Simulation summary

1. PdSiTe (space group Pca21): r²SCAN volume 20.2 Å³/atom
2. MgLu<sub>2</sub>HfO<sub>6</sub> (space group R3, rhombohedral): GGA-PBEsol mean electron effective mass 0.42 m_e
3. TiSTe (space group R-3m, rhombohedral): r²SCAN+rVV10 density of states within about 0.2 eV of the Fermi level 0.388 states/eV per atom
4. MgPd<sub>4</sub>Pt<sub>4</sub> (space group I4/mmm, tetragonal): PET-OMat-S (machine-learned potential) shear modulus (Hill average) 56.90 GPa, Young's modulus (Hill average) 154.4 GPa, elastic constant C11 299.3 GPa, elastic constant C12 101.8 GPa, elastic constant C13 148.8 GPa, elastic constant C33 225.9 GPa
5. Co<sub>7</sub>In (space group Fm-3m, cubic): r²SCAN net magnetic moment 1.49 μB/atom
6. Mg7Bi2 (space group P-31m): PET-MAD-S 1.6 (machine-learned potential) (remark: without LO-TO splitting) highest zone-center phonon frequency 255 cm-1
7. LaIn<sub>2</sub> (space group P6/mmm, hexagonal): r²SCAN+SOC density of states within about 0.2 eV of the Fermi level 0.552 states/eV per atom
8. Hg4Se3S (space group P-1): HSE12 computed band gap 2.22 eV